Computed values

- Ag3AsS4 in I-42m, vacancy on the Ag sublattice (VAg), site 2a at 0 0 0, in the growth that favours it most: r2SCAN with HSE06 band edges defect formation energy at mid-gap 0.43 eV
- orthorhombic perovskite SrRuO3, dilute-limit Cr incorporation: r²SCAN (remark: it replaces Ru; with a chemical potential of -1.27 eV for the replaced atom) enthalpy of dissolution of the solute from its elemental form -4.88 eV
- alpha-V2O5 in Pmmn, N substituting for O (N_O), site 4e at 0.25 0.1 0.49: r2SCAN+rVV10 with HSE06 band edges charge-state transition level (+3/+2) referenced to the VBM 2.12 eV, charge-state transition level (+3/+2) under the CBM 1.14 eV
- Sr2GaTaO6(001) slab in I4/m, terminated by GaTaO4 over Sr2O2, from the bulk band edges: HSE06 CBM depth below vacuum 1.43 eV
- GaN, Fe substituting for Ga next to P substituting for N (FeGa–PN): r²SCAN charge-state transition level (+1/0) referenced to the VBM 0.75 eV, charge-state transition level (0/-1) referenced to the VBM 2.28 eV
- HgZnS2 in Pmn2_1, F substituting for S (FS), site 2a at 0 0.11 0.61: HSE06 charge-state transition level (+1/-1) referenced to the VBM 1.38 eV, charge-state transition level (+1/-1) under the CBM 0.12 eV
- CdZnSe2 in P3m1, Al on Zn's site, in the growth that favours it most: r2SCAN+rVV10 with HSE06 band edges charge-state +1 formation energy (EF at the VB maximum) -1.17 eV, charge-state 0 formation energy (EF at the VB maximum) 0.57 eV
- Sr4SnO6(10-11) slab in R-3c, terminated by Sr over O, from the bulk band edges: HSE06 IP 5.41 eV
- Ca2BiGaO6 in P21/c, N on O's site, site 4e at 0.36 0.21 0.05: DD-RSH-CAM charge-state transition level (+3/+2) referenced to the VBM 2.28 eV, charge-state transition level (+3/+2) under the CBM 1.33 eV, charge-state transition level (0/-1) referenced to the VBM 3.14 eV, charge-state transition level (0/-1) under the CBM 0.48 eV
- Cu2BeSnS4 in I-42m, Cu vacancy: HSE06 charge-state transition level (0/-1) referenced to the VBM 0.08 eV, charge-state transition level (0/-1) under the CBM 1.07 eV
- Ag3PdF7(110) slab in Cm, terminated by F over Ag, F and F, from the bulk band edges: r²SCAN CBM depth below vacuum 5.70 eV
- CaNi2Ge2(001) slab in I4/mmm, terminated by half a plane of Ca over Ge: r²SCAN surface energy 1.22 J/m2